Computed values

crystal	space group	system	theory	remark	result
MgAl$_2$PbO$_6$	R3, no. 146	in the MgAl$_2$GeO$_6$ lattice	DD-PBE0	-	calculated minimum direct energy gap 3.737 eV
Fe$_7$Pt	I4/mmm, no. 139	-	SevenNet-0 (machine-learned potential)	-	volume 12.5 Å^3/atom
SnIn$_2$GeP$_4$	Fmm2, no. 42	(001) biaxial strain, ε = -1.5%	HSE	-	calculated bandgap 0.00 eV
HfW$_4$Si$_3$C$_8$	P3m1, no. 156	(0001) biaxial strain, ε = +3%	SevenNet-0 (machine-learned potential)	doubtful: it relaxed to a cell whose proportions differ from the given one's by over 8%	E$_{strained}$ − E$_{unstrained}$ -37.39 meV atom⁻¹; mean in-plane stress (negative in compression) -11.14 GPa
GeBi2Se4	R-3m	+1.6% biaxial strain in the (0001) plane, other dimensions held	GGA-PBEsol	-	average nearest-neighbor distance ⟨d$_{NN}$⟩ 2.800 Å; shortest Se nearest-neighbour distance 2.703 Å; longest Se bond length in the first coordination shell 3.028 Å
Sc$_4$ZrO	C2/c, no. 15	+4.5% [100] uniaxial strain	r²SCAN	-	lattice constant a 14.98 Å; b-axis length 5.638 Å; cell length c 6.034 Å; mass density 3.894 g/cm³; average nearest-neighbor distance ⟨d$_{NN}$⟩ 2.415 Å; shortest Sc nearest-neighbour distance 2.216 Å
HgCdSTe	R3m, no. 160	(0001) biaxial strain, ε = -1%	r²SCAN	-	calculated bandgap 0.00 eV
Sc2SbS	Pmmn	-	PET-OMAD-S (machine-learned potential)	-	G$_{VRH}$ 46.27 GPa; modulus of elasticity (Hill average) 115.7 GPa; Poisson's ratio (Hill) 0.251; v$_L$ (polycrystal) 5.382 km s⁻¹; shear sound speed (polycrystalline) 3.104 km s⁻¹; Θ$_D$ (elastic) 371.5 K
CuNbS$_3$	R$\bar{3}$, no. 148	-	DFT-LDA	-	E$_{form}$ -0.78 eV/atom
MgBi$_2$O$_6$	P$\bar{4}$2$_1$m, no. 113	-	MACE-MPA-0 (machine-learned potential)	-	Θ$_D$ (elastic) 347.9 K
YCoOsGe$_2$	I$\bar{4}$m2, no. 119	-	OFR2	-	E$_{form}$ -0.52 eV/atom
Be$_2$SnGeAs$_4$	I$\bar{4}$, no. 82	-	MACE-MPA-0 (machine-learned potential)	without LO-TO splitting	top zone-centre optical mode 510 1/cm
Ge$_4$SSe$_2$Te	Pm, no. 6	applied [010]–[100] shear of +1.5%	rev-vdW-DF2	-	reciprocal of the direction-averaged inverse hole effective mass 0.313 mₑ; E$_{strained}$ − E$_{unstrained}$ 0.701 meV atom⁻¹; σ$_{shear}$ 0.613 GPa
Sb2S3	-	sheet, +0.8% uniaxial strain along a shortest lattice vector	HSE06@PBE	-	calculated bandgap 1.94 eV
Fe$_2$Ni$_9$Sn	P4/mmm, no. 123	-	HSE	-	calculated bandgap 0.00 eV
WTiCo$_8$Al$_2$	P3m1, no. 156	-	EAM (force field)	-	frequency of the lowest Γ-point optical mode (negative values denote imaginary frequencies) 35.70 1/cm